First-principles data

r2SCAN+rVV10 run on Hf0.5Zr0.5O2:Ce (Pca2₁, Ce on 12.5% of cation sites), Hf14Zr14Ce4O64 SQS supercell, one configuration, matched to the polar phase's (111) plane at 0% biaxial strain, own lowest-energy orientation finished: effective coordination number of cerium = 6.8, average bond length of Ce = 2.271 angstrom, effective coordination number of hafnium = 6.8, average bond length of Hf = 2.138 angstrom, effective coordination number of zirconium = 6.7, average bond length of Zr = 2.149 angstrom